{"compound": "alpha-aluminum(III) oxide", "space_group": "R-3c, no. 167", "system": "interstitial nitrogen (N_{i}), charge 0, spin 1/2, about C1 symmetry, nucleus: O with 4 Al at 1.83 to 2.08 Å, 2.35 Å from the atom with the most spin", "method": "PBEsol on HSE06 geometries", "isotropic ¹⁷O hyperfine coupling a [MHz]": -15.0, "axial ¹⁷O hyperfine coupling b (A∥ = a + 2b) [MHz]": -6.24, "net spin on the atom (in its Voronoi cell) [electrons]": 0.037}
{"compound": "baddeleyite-type hafnium(IV) oxide", "system": "pair made of a vacant oxygen site and hafnium-site magnesium (VO–MgHf), charge +1, spin 1/2, on the O site with 3 Hf at a mean 2.08 Å, about C1 symmetry, nucleus: O with 2 Hf at 2.00 to 2.10 Å and 1 Mg at 2.11 Å, 2.57 Å from the atom with the most spin", "method": "DD-PBE0 on HSE06 geometries", "remark": "this charge is never the stable one", "isotropic ¹⁷O hyperfine coupling a [MHz]": -17.5, "axial ¹⁷O hyperfine coupling b (A∥ = a + 2b) [MHz]": -14.0, "quadrupole coupling eQVzz/h of ¹⁷O [MHz]": 1.83, "net spin on the atom (in its Voronoi cell) [electrons]": 0.081}
{"compound": "α-quartz SiO2", "space_group": "P3221", "system": "N on O's site next to interstitial H, charge +1, spin 1/2, about C1 symmetry, nucleus: O with 2 Si at 1.58 to 1.63 Å, 2.7 Å from the atom with the most spin", "method": "PBEsol on HSE06 geometries", "isotropic ¹⁷O hyperfine coupling a [MHz]": -0.34, "axial ¹⁷O hyperfine coupling b (A∥ = a + 2b) [MHz]": -9.41, "quadrupole coupling eQVzz/h of ¹⁷O [MHz]": -4.86, "net spin on the atom (in its Voronoi cell) [electrons]": 0.055}
{"compound": "HfZrO4", "space_group": "Pc", "system": "interstitial N, polar orthorhombic phase, Hf and Zr in alternate (001) planes, charge +2, spin 1/2, about C1 symmetry, nucleus: O with 1 N at 1.37 Å, 2 Hf at 2.25 to 2.27 Å and 1 Zr at 2.54 Å, 1.37 Å from the atom with the most spin", "method": "DD-PBE0 on HSE06 geometries", "isotropic ¹⁷O hyperfine coupling a [MHz]": -17.3, "axial ¹⁷O hyperfine coupling b (A∥ = a + 2b) [MHz]": -20.2, "quadrupole coupling eQVzz/h of ¹⁷O [MHz]": -12.4, "net spin on the atom (in its Voronoi cell) [electrons]": 0.106}
{"compound": "disilicon dinitride oxide (Si2N2O)", "space_group": "Cmc2_1, no. 36", "system": "pair made of interstitial hydrogen and silicon-site boron (H_{i}–B_{Si}), charge -1, spin 1/2, about C1 symmetry, nucleus: O with 1 B at 1.48 Å and 1 Si at 1.60 Å, 2.29 Å from the atom with the most spin", "method": "PBEsol on HSE06 geometries", "remark": "this charge is never the stable one", "isotropic ¹⁷O hyperfine coupling a [MHz]": -20.4, "axial ¹⁷O hyperfine coupling b (A∥ = a + 2b) [MHz]": -7.80, "quadrupole coupling eQVzz/h of ¹⁷O [MHz]": -6.19, "net spin on the atom (in its Voronoi cell) [electrons]": 0.044}
{"compound": "indium gallium zinc oxide (InGaZnO4)", "space_group": "P2/m, no. 10", "system": "pair made of oxygen-site nitrogen and oxygen-site fluorine (NO–FO), Ga and Zn ordered in rows, charge +1, spin 1/2, on the O site with 2 Ga and 2 Zn at a mean 2.03 Å and the O site with 3 In and 1 Zn at a mean 2.12 Å, about Cs symmetry, nucleus: O with 2 Ga at 1.88 to 2.21 Å and 2 Zn at 1.96 to 1.98 Å, 2.79 Å from the atom with the most spin, mean of 2 alike", "method": "DD-PBE0 on HSE06 geometries", "isotropic ¹⁷O hyperfine coupling a [MHz]": -14.2, "axial ¹⁷O hyperfine coupling b (A∥ = a + 2b) [MHz]": -5.80, "quadrupole coupling eQVzz/h of ¹⁷O [MHz]": 2.81, "net spin on the atom (in its Voronoi cell) [electrons]": 0.031}
{"compound": "bixbyite diindium trioxide", "system": "indium-site magnesium (MgIn), charge +1, spin 1, on the In site with 6 O at a mean 2.19 Å, about C1 symmetry, nucleus: O with 1 Mg at 2.20 Å and 2 In at 2.20 to 2.30 Å, with the most spin", "method": "PBEsol on HSE06 geometries", "remark": "a lower, rearranged state exists", "isotropic ¹⁷O hyperfine coupling a [MHz]": -10.1, "axial ¹⁷O hyperfine coupling b (A∥ = a + 2b) [MHz]": -38.2, "quadrupole coupling eQVzz/h of ¹⁷O [MHz]": -8.11, "net spin on the atom (in its Voronoi cell) [electrons]": 0.524}
{"compound": "zinc monoxide (ZnO)", "system": "pair made of a vacant zinc site and zinc-site gallium (VZn–GaZn), charge +1, spin 1, about Cs symmetry, nucleus: O with 3 Zn at 2.00 to 2.01 Å, with the most spin, mean of 2 alike", "method": "r2SCAN on HSE06 geometries", "remark": "in a test radical the isotropic part was over 25% off the all-electron value", "isotropic ¹⁷O hyperfine coupling a [MHz]": -35.6, "axial ¹⁷O hyperfine coupling b (A∥ = a + 2b) [MHz]": -42.4}
{"compound": "monoclinic zirconium(IV) oxide", "space_group": "P2_1/c, no. 14", "system": "pair made of interstitial hydrogen and oxygen-site nitrogen (H_{i}–N_{O}), charge +1, spin 1/2, on the O site with 3 Zr at a mean 2.09 Å, about C1 symmetry, nucleus: O with 3 Zr at 2.05 to 2.20 Å, 2.64 Å from the atom with the most spin", "method": "DD-PBE0 on HSE06 geometries", "remark": "this charge is never the stable one", "isotropic ¹⁷O hyperfine coupling a [MHz]": -17.5, "axial ¹⁷O hyperfine coupling b (A∥ = a + 2b) [MHz]": -11.1, "net spin on the atom (in its Voronoi cell) [electrons]": 0.066}